First-principles data

ZnSnO$_3$ [R32] was studied in SevenNet-l3i5 (machine-learned potential), where its lowest zone-center optical phonon frequency (negative if imaginary) equals 80.31 cm⁻¹.
A 2D sheet of GeSe (+4.8% uniaxial strain along a shortest lattice vector, other dimensions held) was studied in PET-OMAD-S (machine-learned potential), where its lowest zone-center optical phonon frequency (negative if imaginary) equals 70.04 cm⁻¹.
CdZn$_2$Te$_3$ [P3m1] (-2% uniaxial strain along [1-100]) was studied in PBE, where its lowest zone-center optical phonon frequency (negative if imaginary) equals 30.45 cm⁻¹.
PbSi$_5$C$_4$Ge$_2$ [Pmm2] was studied in GFN1-xTB (tight binding), where its lowest zone-center optical phonon frequency (negative if imaginary) equals 66.80 cm⁻¹.
Within PET-MAD-S 1.6 (machine-learned potential), NbCrN [P4/nmm] is found to have a lowest zone-center optical phonon frequency (negative if imaginary) of 139.8 cm⁻¹.
Within PBEsol, ordered Ga$_{0.2}$Al$_{0.8}$P [R3m] is found to have a lowest zone-center optical phonon frequency (negative if imaginary) of 63.13 cm⁻¹, an average high-frequency dielectric constant of 8.739, a long-wavelength index of refraction (isotropic average) of 2.956 and a birefringence (n$_e$ − n$_o$) of -0.009.
Within PET-OMAD-S (machine-learned potential), Al$_3$PAsSb [P3m1] (+1.5% shear strain between [0001] and [11-20]) is found to have a lowest zone-center optical phonon frequency (negative if imaginary) of 52.02 cm⁻¹.
ordered HfS$_{0.5}$Se$_{1.5}$ [P3m1] was studied in r2SCAN+rVV10, where its lowest zone-center optical phonon frequency (negative if imaginary) equals 21.06 cm⁻¹.
Within EAM (force field), TaWNi$_6$ [P$\bar{6}$m2] is found to have a lowest zone-center optical phonon frequency (negative if imaginary) of 46.41 cm⁻¹.
Hf2ZrNbO8 [Cmmm] was studied in MACE-MPA-0 (machine-learned potential), where its lowest zone-center optical phonon frequency (negative if imaginary) equals 70.06 cm⁻¹.
TaWMoN$_3$ [R3] was studied in PBE, where its lowest zone-center optical phonon frequency (negative if imaginary) equals 154.0 cm⁻¹.
Within optB88-vdW, a 2D sheet of SnPtSe$_4$ (+2% biaxial strain in its plane) is found to have a lowest zone-center optical phonon frequency (negative if imaginary) of 76.71 cm⁻¹.
Within PBEsol, orthorhombic ZnSb [Pbca] (-2% uniaxial strain along [100]) is found to have a lowest zone-center optical phonon frequency (negative if imaginary) of 34.07 cm⁻¹.
Within SevenNet-l3i5 (machine-learned potential), Mg14AgSb [P-6m2] is found to have a lowest zone-center optical phonon frequency (negative if imaginary) of 40.98 cm⁻¹.
ordered Mg$_{0.5}$Hg$_{0.5}$S [R3m] was studied in vdW-DF-cx, where its lowest zone-center optical phonon frequency (negative if imaginary) equals 46.22 cm⁻¹.
Ga2Al3BAs6 [P3m1] was studied in PET-OMAD-S (machine-learned potential), where its lowest zone-center optical phonon frequency (negative if imaginary) equals 39.24 cm⁻¹.
Within SevenNet-0 (machine-learned potential), Rb$_2$Se [Fm$\bar{3}$m] (on the lattice of Rb2S) is found to have a lowest zone-center optical phonon frequency (negative if imaginary) of 72.36 cm⁻¹.
Cs2PtCl4 [P4/mmm, no. 123] was studied in r²SCAN, where its lowest zone-center optical phonon frequency (negative if imaginary) equals 53.66 cm⁻¹.
Within PBE, CuAu-ordered Ga2SbAs [P-4m2] is found to have a lowest zone-center optical phonon frequency (negative if imaginary) of 59.96 cm⁻¹.
Within PBEsol, rock-salt NbC [Fm$\bar{3}$m] (-1.5% biaxial strain in the (111) plane) is found to have a lowest zone-center optical phonon frequency (negative if imaginary) of 559.5 cm⁻¹.
scacchite (MnCl$_2$) was studied in LDA (remark: not the ground state), where its lowest zone-center optical phonon frequency (negative if imaginary) equals 150.3 cm⁻¹.
HgSnSeTe [P4/mmm] was studied in PET-MAD-S 1.6 (machine-learned potential), where its lowest zone-center optical phonon frequency (negative if imaginary) equals -75.42 cm⁻¹.
Within PBEsol, SiC$_3$ [P$\bar{4}$m2] (+3% biaxial strain in the (001) plane) is found to have a lowest zone-center optical phonon frequency (negative if imaginary) of 466.2 cm⁻¹, an average high-frequency dielectric constant of 7.196 and a long-wavelength index of refraction (isotropic average) of 2.683.
B$_2$NP [P3m1] (+0.5% uniaxial strain along [1-100]) was studied in MACE-MPA-0 (machine-learned potential), where its lowest zone-center optical phonon frequency (negative if imaginary) equals 269.1 cm⁻¹.